Task: estimate the HSE06 result for Ru incorporated on the In sublattice in blue gold (AuIn₂) (25% Ru substitution).
Answer: DOS near EF (about ±0.4 eV) 0.470 states/eV per atom

Q: What does rev-vdW-DF2 give for orthorhombic Ni₅AlSeS (space group Cmcm)?
A: The DOS near EF (about ±0.4 eV) is 0.572 states/eV per atom and the mixing enthalpy with respect to I4/mmm Ni₅AlSe₂ and I4/mmm Ni₅AlS₂ is -0.776 meV atom⁻¹.

Task: estimate the r2SCAN result for a neutral Au-on-Pd antisite in PdAuSnBi (space group P3m1) (36-atom cell).
Answer: DOS near EF (about ±0.4 eV) 0.421 states/eV per atom

Task: estimate the HSEsol result for Bi substituting for As (4-fold site) in La2Pd4As3Te (space group P-4m2) (16.7% Bi).
Answer: DOS near EF (about ±0.4 eV) 0.344 states/eV per atom

Q: What does MS-PBEl give for orthorhombic Sr₂Au₃Ga₄Bi (space group C222)?
A: The DOS near EF (about ±0.4 eV) is 0.368 states/eV per atom.

Q: What does HISS give for a neutral Al interstitial in LaFeAl11 (space group P-1) (26-atom cell)?
A: The DOS near EF (about ±0.4 eV) is 0.349 states/eV per atom.

Task: estimate the PBEsol result for a neutral Nb-site vacancy in orthorhombic NbWIr₂ (space group Pmmm) (32 atoms per supercell).
Answer: DOS near EF (about ±0.4 eV) 0.777 states/eV per atom

Task: estimate the HSE06 result for orthorhombic Co₂Ge (space group Pnma) (remark: doubtful: the cells may be in different spin or electronic states, so their differences needn't come from the stated change).
Answer: DOS near EF (about ±0.4 eV) 0.193 states/eV per atom, spin polarisation in the vicinity of the Fermi level 19.98 % and maximum site-projected spin moment 1.608 μB

Task: estimate the r2SCAN+SOC result for tetragonal La₂Nb₂O₅S₂ (space group I4/mmm).
Answer: DOS near EF (about ±0.4 eV) 0.370 states/eV per atom

Task: estimate the r2SCAN result for orthorhombic Sr₂Zn₇Al (space group C222).
Answer: DOS near EF (about ±0.4 eV) 0.442 states/eV per atom

Task: estimate the HSE06 result for a neutral Ca-site vacancy (next to 4 Ca and 12 Pd) in triclinic Ca₃MgPd₈ (space group P1) (36 atoms per supercell).
Answer: DOS near EF (about ±0.4 eV) 0.391 states/eV per atom

Q: What does PBEsol give for Sr incorporated on the Ba sublattice (6-fold site) in monoclinic Ba₈AuN₂ (space group C2/m) (4.17% Sr substitution)?
A: The DOS near EF (about ±0.4 eV) is 0.914 states/eV per atom.

Task: estimate the vdW-DF result for monoclinic TiPt₃S₃TeSe₄ (space group Cm).
Answer: DOS near EF (about ±0.4 eV) 0.202 states/eV per atom

Q: What does LDA give for cubic ZrAl₃?
A: The DOS near EF (about ±0.4 eV) is 0.421 states/eV per atom.

Q: What does r2SCAN+rVV10+SOC give for P incorporated on the N sublattice (next to 6 Ta) in hexagonal Ta₂MoN₃ (space group P-6m2) (1 out of 12)?
A: The DOS near EF (about ±0.4 eV) is 0.315 states/eV per atom.

Q: What does PBEsol give for TiAu2Sn (space group P4/mmm)?
A: The DOS near EF (about ±0.4 eV) is 0.684 states/eV per atom.

Q: What does HSE06 give for Ge incorporated on the Si sublattice (site 2 of 2) in tetragonal Ti₅Si₄ (space group P4₁2₁2) (1 out of 16)?
A: The DOS near EF (about ±0.4 eV) is 0.441 states/eV per atom.

Task: estimate the MGGAC result for Ag incorporated on the Co sublattice in cubic Co₂FeAl (space group Fm-3m) (1 out of 16).
Answer: DOS near EF (about ±0.4 eV) 0.227 states/eV per atom, spin polarisation in the vicinity of the Fermi level 48.84 %, net magnetic moment of the simulation cell (spin only) 41.98 μB and maximum site-projected spin moment 3.027 μB

Q: What does r2SCAN give for TiCu3Zn4 (space group P4/mmm)?
A: The DOS near EF (about ±0.4 eV) is 0.468 states/eV per atom.

Q: What does MGGAC give for YTi2Al4 (space group I4/mmm)?
A: The DOS near EF (about ±0.4 eV) is 0.777 states/eV per atom.

Task: estimate the r2SCAN+D3(BJ) result for a neutral S-site vacancy (site 3 of 4) in trigonal WVS₂Se₂ (space group P3m1) (36 atoms per supercell).
Answer: DOS near EF (about ±0.4 eV) 0.214 states/eV per atom, spin polarisation in the vicinity of the Fermi level 3.49 %, net magnetic moment of the simulation cell (spin only) 7.907 μB and maximum site-projected spin moment 1.640 μB

Q: What does optB86b-vdW give for a neutral native Pd interstitial in rhombohedral Pd₃AuSn₂Sb₆ (space group R-3) (24 atoms per supercell)?
A: The DOS near EF (about ±0.4 eV) is 0.425 states/eV per atom.

Q: What does PBEsol give for Sn substituting for Ti (site 2 of 3) in Ti2S3 (space group R-3) (1 in 12)?
A: The DOS near EF (about ±0.4 eV) is 0.603 states/eV per atom.

Task: estimate the vdW-DF result for orthorhombic Ag₅CuSn₂ (space group Fmm2).
Answer: DOS near EF (about ±0.4 eV) 0.268 states/eV per atom